Calculated properties

MgMo2O4 [Fd-3m]
functional: r²SCAN+U+rVV10
V/N: 12.0 Å³/atom

B2BeNa2O5 [C2/c], start: r²SCAN
functional: GW (G0W0@r²SCAN)
calculated band gap: 8.55 eV

PtGaSn [P4/nmm]
functional: r²SCAN+rVV10
B_0: 122 GPa

Ba3RuO6 [P21/c]
functional: r2SCAN meta-GGA
shear modulus: 19 GPa
tensile modulus: 54 GPa

Cu2ZrSeS2 [C2/m]
functional: r2SCAN meta-GGA
ρ: 4.96 g/cm3
energy relative to the most stable decomposition products: 2 meV atom⁻¹
E_coh: 4.63 eV atom⁻¹

Be2MgTe3 [Cc], atoms: as cut
functional: G0W0@r²SCAN
bandgap calculated with G0W0: 3.34 eV

Ag4As2O5 [Pnna]
functional: HSE06 hybrid DFT
magnetization M: 0.00 μB/atom

AlCdCuS3 [Cm]
functional: r2SCAN meta-GGA
shear modulus: 28 GPa
tensile modulus: 74 GPa